crystal  system  method  remark  result
amorphous HfO2 film surface with an areal OH density of 6.7/nm²  reaction C5H9O2* + H* → tBuCOOH at a full inhibitor layer of pivalic acid (bound by tBuCOOH + OH* → C5H9O2* + H2O; 3.3 per nm²), 1.19 nm² supercell  transition-state theory on ωB97M-V//r²SCAN+rVV10  r2SCAN+rVV10 missed its lab check on layers' densities and losses; from a constrained structure, not a true saddle; one patch of a glass that a learned potential made; with estimated vibrations  Arrhenius activation energy in the forward direction at 250 °C 1.00 eV; lg(k_forward/s⁻¹) at 250 °C 3.9
amorphous Al2O3 film surface with an areal OH density of 7.2/nm²  reaction C3H9OSi* + H* → C3H10OSi at a full inhibitor layer of hexamethyldisilazane (bound by SiMe3(NHSiMe3) + H* → SiC3H9* + SiC3H11N; 2.7 per nm²), 1.11 nm² supercell  transition-state theory on ωB97M-V//r²SCAN+rVV10  r2SCAN+rVV10 missed its lab check on layers' densities and losses; one patch of a glass that a learned potential made; the slab has a lower form  Arrhenius activation energy in the forward direction at 250 °C 0.45 eV; lg(k_forward/s⁻¹) at 250 °C 8.7; log10(k_rev/s⁻¹) at 250 °C 11.5; Arrhenius-form activation energy for release of the gaseous product from the surface at 250 °C 1.08 eV; decadic logarithm of the rate constant for release of the gaseous product from the surface in s⁻¹ at 250 °C 8.3
dehydrated a-SiO2 (1.4 free OH nm⁻², strained and exposed Si)  reaction C4H9S* → C4H8 + SH* at a full inhibitor layer of butanethiol (bound by BuSH → C4H9S* + H*; 0.7 per nm²), 1.45 nm² supercell  transition-state theory on HSE06-D3(BJ)//r²SCAN+rVV10  r2SCAN+rVV10 missed its lab check on layers' densities and losses; one patch of a glass that a learned potential made; the slab has a lower form  Arrhenius activation energy in the forward direction at 250 °C 2.42 eV; lg(k_forward/s⁻¹) at 250 °C -8.9; log10(k_rev/s⁻¹) at 250 °C -3.0; decadic logarithm of the rate constant for release of the gaseous product from the surface in s⁻¹ at 250 °C 12.4